Calculated properties

crystal & symmetry & system & theory & remark & ¹⁷O quadrupole coupling constant [MHz] & net unpaired spin inside the atomic Voronoi polyhedron [electrons] \\
\hline
o-HfO$_{2}$ & Pca2$_{1}$, orthorhombic & O–O complex (O$_{\mathrm{i}}$–O$_{\mathrm{i}}$), charge +1, spin 1/2, about C1 symmetry, nucleus: O with 1 O at 1.43 Å and 2 Hf at 2.07 to 2.11 Å, part of the defect, 2.54 Å from the atom with the most spin & r2SCAN on HSE06 geometries & this charge is never the stable one; the electron may be partly the host's own & -17.6 & 0.044 \\